According to LAK on r2SCAN geometries, a hydroxyl's H at interstitial H (charge +1) in InGaZnO4 (amorphous, quench rate = 3 K/ps) (remark: such values missed their lab check, which had only other elements; a learned potential made the glass; some sites include a lasting rearrangement of the glass) has a size of the quadrupole coupling C_Q of ²H (mean over the 3 sites where its O is bonded to 1 In, 1 Ga and 1 Zn) of 0.235 MHz, an avg. absolute ²H QCC (C_Q, 3 sites, attached O bonded to 1 In + 1 Zn) of 0.241 MHz and an avg. absolute ²H QCC (C_Q, 4 sites, attached O bonded to 1 In + 2 Zn) of 0.218 MHz.